DFT results

Within DFT (r2SCAN), migration of the palladium interstitial in cubic diamond (C) (path: the lowest for long-range travel, charge 0) (remark: a rival form or path lies close; it may have changed its form; this method missed its lab check) is found to have a diffusion barrier with -2% equibiaxial strain applied in the (001) plane (most favourable orientation) of 4.499 eV and a diffusion barrier with +2% equibiaxial strain applied in the (001) plane (most favourable orientation) of 4.737 eV.